First-principles data

Q: What does LDA give for monoclinic Bi6 Se2 Te7 (C2/m)?
A: The harmonic average of the effective mass of holes over crystal directions is 0.173 mₑ.

Q: What does PBE+D3(BJ) give for monoclinic ZrSnSe₄ (zirconium tin selenide) (C2/m) (+2% strain applied along the [001] axis)?
A: The electronic DOS in a window of about ±0.2 eV centered on the Fermi energy is 0.260 states/eV per atom, the strain-induced change in total energy is 2.303 meV/atom and the uniaxial normal stress (compression negative) is 1.430 GPa.

Q: What does PET-OMat-S (machine-learned potential) give for orthorhombic intermetallic Ag₃CuAu₂Sn₂ (Amm2)?
A: The ΔH_f is -0.02 eV per atom.

Q: What does PET-OMAD-S (machine-learned potential) give for monoclinic Ge1 Si7 Ti8 (P2/m) (-2.4% strain applied along the [100] axis)?
A: The atomic volume is 14.2 Å³/atom.

Task: estimate the MACE-MPA-0 (machine-learned potential) result for WB4 (Immm).
Answer: lowest optical-branch frequency at the BZ center (negative for an imaginary mode) 233.1 cm^-1

Q: What does LDA give for cubic intermetallic FeAl (Pm3̄m) (biaxially strained by -1.2% in the (001) plane)?
A: The magnetic moment is 0.35 μ_B/atom.

Q: What does r²SCAN give for monoclinic HfZrO₄ (hafnium zirconium oxide) (Pc)?
A: The ΔH_f is -3.85 eV per atom.

Q: What does PBE give for trigonal Mo2 S3 Se5 W2 (P3m1)?
A: The calculated minimum direct band gap is 0.942 eV.